DFT results

We ran WC on Y2In2AlN5 (yttrium indium aluminum nitride) (R-3m) and found that its hole conductivity effective mass (directional harmonic mean) is 0.625 m_e.
When Cd5S4Se (Imm2) is calculated with r2SCAN, the calculated band gap is 1.3 eV.
When YSH (P6_3/mmc) (-2% biaxial strain in the (11-20) plane) is calculated with HSE06, the volume per atom is 15 Å³/atom.
We ran SevenNet-l3i5 (machine-learned potential) on ZrVP (zirconium vanadium phosphide) (I4/mmm) and found that its formation energy per atom is -1.1 eV atom⁻¹.
We ran optPBE-vdW on In5PSb4 (I-4) and found that its lowest Γ-point phonon frequency excluding acoustic modes (imaginary reported as negative) is 44.89 cm-1.
When eta-Ti3N2 is calculated with r²SCAN+SOC, the volume per atom is 11 Å³/atom.
When intermetallic LiAg2Cu2 (Cmcm) is calculated with r2SCAN, the volumetric mass density is 8.168 g cm⁻³, the average nearest-neighbour interatomic distance is 2.610 Å, the a is 3.839 Å, the lattice parameter b is 19.30 Å, the c-axis lattice parameter is 3.838 Å and the average bond length from Ag to its 12 closest atoms is 2.796 Å.
We ran HSE06 on AlB4P5 (R3m) (remark: doubtful) and found that its calculated lowest direct band-gap energy E_dir is 2.040 eV.
We ran PET-OMat-S+D3(BJ) (machine-learned potential) on Cs2H2SeS (Pm) and found that its formation energy referenced to the P21/m phases of CsHS and CsHSe is 3.280 meV/atom.
We ran HSE06 on Sc3GaO (scandium gallium oxide) (Pmmm) and found that its calculated band gap is 0.0 eV.
We ran r2SCAN on BaZnGeSi2 (I-4m2) and found that its volumetric mass density is 5.161 g cm⁻³, its average nearest-neighbour interatomic distance is 2.700 Å, its a is 4.747 Å, its c-axis lattice parameter is 9.468 Å and its average nearest-neighbor distance at the 4-coordinate Ge site is 2.636 Å.
When KAgZrF6 (potassium silver zirconium fluoride) (P312) (at 10 GPa) is calculated with PET-MAD-S 1.6 (machine-learned potential), the volume per atom is 14 Å³/atom.
When HgGaAlTe2SSe (P1) is calculated with r2SCAN (remark: doubtful), the static dielectric constant κ is 13.
We ran PET-OMAD-S (machine-learned potential) on intermetallic Ti3NbAl4 (Pm) and found that its volume per atom is 16 Å³/atom.
We ran r2SCAN on TiWCu2Ge4 (titanium tungsten copper germanide) (P4mm) (remark: doubtful) and found that its ab-plane electron-phonon resistivity at room temperature is 117.9 uOhm cm, its c-axis ρe-ph at room temperature is 162.8 uOhm cm, its total EPC strength λ is 0.539 and its electronic mean free path at room temperature is 4.320 nm.
We ran LDA (VWN) on RhPdAs (F-43m) (on the lattice of RhNiAs) and found that its mean density of states in a window of roughly ±0.2 eV centred on EF is 0.524 states/eV per atom and its average electron speed at the Fermi level is 4.575 10⁵ m/s.